{"compound": "BiPd2Ca", "space_group": "Fm-3m", "method": "DFT-r2SCAN", "Drude plasma energy ħΩ_p [eV]": 5.24, "square root of the mean-square Fermi velocity [×10⁵ m/s]": 7.22, "ρλ [×10⁻¹⁶ Ω m²]": 13.5}
{"compound": "Sr6As2PN", "space_group": "P2_1/c", "method": "DFT-HSE06", "calculated smallest direct band-gap energy Eg,dir [eV]": 1.47, "bandgap calculated with spin–orbit coupling (SOC) [eV]": 1.46}
{"compound": "PbCo13La6", "space_group": "I4/mcm", "method": "DFT-r2SCAN", "magnetization M [μB per atom]": 1.04}
{"compound": "Ba2Pd4Ge3As", "space_group": "P-4m2", "method": "DFT-r2SCAN", "ρλ along the worst axis [×10⁻¹⁶ Ω m²]": 61.1}
{"compound": "Ga2Ba3Si2", "space_group": "Immm", "method": "DFT-r2SCAN", "L* value": 69, "a*": 2, "color parameter b*": -5, "colour coordinate C* (CIELAB)": 6}
{"compound": "AlZn2Pd4Y", "space_group": "R-3m", "method": "DFT-r2SCAN", "optical absorption per unit volume of a small spherical particle in water between 400 and 700 nm [μm²/μm³]": 29, "optical absorption per unit volume of a small spherical particle in water between 700 and 1350 nm [μm²/μm³]": 3.9}
{"compound": "LuCmV2O8", "space_group": "I-4m2", "method": "r2SCAN shifted to the HSE06 gap", "photon energy at which the direct absorption coefficient reaches 1 μm⁻¹ [eV]": 4.27, "calculated excess of the optical onset over the energy gap [eV]": 0.30, "photon energy at which the direct absorption coefficient reaches 10 μm⁻¹ [eV]": 4.74, "direct-transition absorption coefficient α(589 nm) [per μm]": 0.00, "limiting efficiency of a 0.5-micrometre-thick solar cell based on the direct absorption spectrum [%]": 0.0}
{"compound": "In8Ag3Ba3", "space_group": "C2/m", "method": "DFT-r2SCAN", "⟨q_Bader⟩(Ba) [e]": 1.18, "⟨q_Bader⟩(Ag) [e]": -0.59, "⟨q_Bader⟩(In) [e]": -0.22}
{"compound": "Y2PtCu3Ga4", "space_group": "P-4m2", "method": "DFT-r2SCAN", "bandgap calculated with spin–orbit coupling (SOC) [eV]": 0.00}
{"compound": "RuMnY", "space_group": "Imma", "method": "r2SCAN + SOC", "magnetic anisotropy energy density [MJ/m³]": 2.20, "anisotropy energy E_ani [meV per magnetic atom]": 0.74}
{"compound": "Cd2CuCs3Cl9", "space_group": "P-3m1", "method": "r2SCAN+rVV10", "ΔEf [eV atom⁻¹]": -1.71}
{"compound": "Mo2FeKO8", "space_group": "C2/c", "method": "r2SCAN+U", "maximum spin moment within an atomic sphere [μ_B]": 4.04}